According to r2SCAN with a full core hole, an O atom (of a hydroxyl; neighbours Ga at 1.95 Å (which has 5 O), In at 2.16 Å (5 O); H at 0.975 Å; 0.98 Å from the defect) at interstitial H (charge +1; as a hydroxyl; nearest metals Ga at 2.4 Å, Ga at 2.4 Å, In at 2.8 Å, In at 2.9 Å and Ga at 3.0 Å) in amorphous In-Ga-O with In:Ga = 1:1 (remark: such values missed their lab check; a learned potential made the glass; includes a lasting rearrangement of the glass) has a shift in the O K-edge absorption threshold with respect to the same atom without the defect of 1.46 eV and an O K-edge absorption centroid shift relative to the same atom without the defect of 0.91 eV. At the PBE0-D3(BJ)//ωB97X-D3(BJ) level, the reactant complex (RC) for the abstraction CoH(PF3)4(g) + CH3(g) → Co(PF3)4(g) + CH4(g) (2S+1 = 2) (remark: not checked against measurements) shows an enthalpy relative to the separated reactants at 298 K of -6.7 kJ/mol.